1. monoclinic Ta3Nb3AsP5 in #8, Vac_P× (next to 2 Nb and 4 Ta), 36-atom host supercell, chemical potentials taken from the elemental phases: MS-B86bl (remark: doubtful: it includes the strain energy of another functional's geometry) formation energy 4.3 eV
2. rhombohedral potassium praseodymium telluride KPrTe2 in #166: HSEsol net spin moment 0.5 μ_B/atom
3. palladium gold tin antimonide PdAuSnSb, (11-20) film, t ≈ 8 Å, outermost Sn atoms replaced with In: optPBE-vdW average DOS within approximately ±0.2 eV of the Fermi level 0.503 states/eV per atom
4. Cd4Zn3SeS6 in C2, far pair: PBEsol pair association energy (negative favors association) -0.017 eV
5. monoclinic ordered Ru2Si0.75Ge0.25 in #6: PET-OMat-S (machine-learned potential) enthalpy of formation -0.3 eV atom⁻¹
6. (110) orthorhombic CaBiO2I surface in #63, 10.5 Å slab: LDA (remark: doubtful: it includes the strain energy of another functional's geometry) surface energy per unit area 0.9 J/m²
7. rhombohedral titanium gallium carbide Ti6GaC in #148, P_C, 1 in every 4 substituted: HSEsol average DOS within approximately ±0.4 eV of the Fermi level 0.616 states/eV per atom
8. (0001) rhombohedral palladium gold tin antimonide Pd3AuSn2Sb6 surface in #148, 11.3 Å slab: N12 (remark: doubtful: it includes the strain energy of another functional's geometry) surface energy per unit area 0.5 J/m²
9. Sr2Sb2Te, (101) film, about 12 Å thick (on the ordered crystal's own axes), with Nb for the outermost Sb: HSE06 calculated Eg 0.0 eV
10. tetragonal zirconium bismuth oxide Zr2BiO2 in #139: PBEsol average DOS within approximately ±0.2 eV of the Fermi level 0.303 states/eV per atom
11. (010) monoclinic dipotassium ditungstate surface in #14, 20.6 Å slab: HSE12s ionization potential 6.7 eV
12. (001) orthorhombic intermetallic Mg5TiIr6 surface in #71, 19.5 Å slab: r2SCAN WF 4.2 eV
13. tetragonal intermetallic Fe2ZnAl in #119: r2SCAN volume 13 Å3/atom
14. Cd3Pb5Sn2Se4Te6 in C2: PET-OMAD-S (machine-learned potential) enthalpy of formation -0.4 eV atom⁻¹
15. triclinic Zr2TiPd2Ni2As4 in #1, As_Ni× (site 1 of 2), 33-atom host supercell, chemical potentials taken from the elemental phases: r²SCAN+rVV10 formation energy 3.1 eV
16. Ba2CaAg2S4 in C2/m, (010) surface, 4.0 Å film: HSE12 (remark: doubtful: it includes the strain energy of another functional's geometry) surface energy per unit area 0.4 J/m²
17. triclinic ordered In0.875Ga0.125Se0.5S0.5 in #1, Vac_In× (site 2 of 7), 32-atom host supercell, chemical potentials taken from the elemental phases: PET-OMat-S+D3(BJ) (machine-learned potential) formation energy 2.2 eV
18. (11-20) trigonal Ge3Si2C surface in #156, 3.7 Å slab: r2SCAN calculated Eg 0.6 eV
19. orthorhombic Zn2SiO5 in #44, Ga_Si, 1 in every 4 substituted: LDA (remark: doubtful: the moment doesn't fit the electron count, so bands are partly filled on this k-mesh) calculated maximum gap around the Fermi energy 2.383 eV, calculated HOMO-LUMO energy gap ΔEHL 0.000 eV
20. Ga4AlAsSb4 in Cm, neutral Sb-on-Ga antisite (site 2 of 4), 30-atom cell, from the pure elements: PET-OMAD-S (machine-learned potential) formation energy 1.4 eV
21. hexagonal intermetallic UPtAl in #189, Vac_Pt× (next to 6 Al and 3 U), 27-atom host supercell, chemical potentials taken from the elemental phases: MS-B86bl (remark: doubtful: it includes the strain energy of another functional's geometry) formation energy 4.0 eV
22. tetragonal Si9C in #82: r2SCAN calculated maximum gap around the Fermi energy 0.986 eV, calculated HOMO-LUMO energy gap ΔEHL 0.986 eV
23. VMo2 in Cmcm, neutral V vacancy, 36-atom cell: HISS average DOS within approximately ±0.4 eV of the Fermi level 0.514 states/eV per atom
24. monoclinic ordered Ta3.5Nb0.5N3 in #12: HSEsol calculated Eg 0.0 eV